{"formula": "Mn2Rh2S5", "sg": "P3m1", "xc": "r2SCAN+rVV10", "largest atomic moment [μB]": 4.21, "magnetisation [T]": 0.00, "lead of parallel spins over the best other order [meV per magnetic atom]": -112}
{"formula": "Cu5ScO4", "sg": "Immm", "xc": "r2SCAN", "net magnetic moment [μB/atom]": 0.00}
{"formula": "CrFeB₈", "sg": "P2₁/c, #14", "xc": "r2SCAN", "bulk modulus [GPa]": 270}
{"formula": "Cu₄Sc₄O₉", "sg": "P2₁/m, #11", "xc": "r2SCAN+U", "largest atomic moment [μB]": 0.61, "magnetisation [T]": 0.00, "lead of parallel spins over the best other order [meV per magnetic atom]": -33}
{"formula": "BaPrInTiO₆", "sg": "Pc, #7", "xc": "G₀W₀@r2SCAN", "remark": "4f levels left out", "calculated excess of the least direct gap over the band gap by G0W0, before the exciton [eV]": 0.03}
{"formula": "BiMn₃O₆", "sg": "P1̄, #2", "xc": "r2SCAN", "net magnetic moment [μB/atom]": 0.00}
{"formula": "NiTi₂NbN₅", "sg": "C2/m, #12", "xc": "r2SCAN", "formation energy [eV/atom]": -1.11}
{"formula": "MgMn2F6", "sg": "P42/mnm", "case": "start: HSE06", "xc": "DFT (HSE06)", "band gap of the HSE06 run from which G0W0 starts [eV]": 5.16}
{"formula": "RbLu(SO₄)₂", "sg": "P2/c, #13", "xc": "r2SCAN", "shear modulus [GPa]": 25, "Young's modulus [GPa]": 61}
{"formula": "Ca₂ThTe₄", "sg": "Cmmm, #65", "xc": "r2SCAN+rVV10", "density [g/cm³]": 5.37, "cohesive energy [eV/atom]": 4.64}
{"formula": "CoMoF₇", "sg": "P1̄, #2", "xc": "HSE06+D3", "remark": "the magnetic order is undecided", "net magnetic moment [μB/atom]": 0.00}
{"formula": "NaNdF₄", "sg": "P3, #143", "case": "(011̄1) facet", "xc": "r2SCAN", "surface energy [J/m2]": 0.76}